DFT results

Calculations on SnSi4CGe4 (Imm2, #44) with DFT-PBE yield a density of states within about 0.2 eV of the Fermi level of 0.112 states/eV per atom, a shear modulus (Hill average) of 50.31 GPa, a Young's modulus (Hill average) of 124.2 GPa, a Poisson's ratio (Hill average) of 0.234, a Vickers hardness (empirical estimate) of 7.597 GPa and a longitudinal speed of sound in a polycrystal of 5.810 km/s.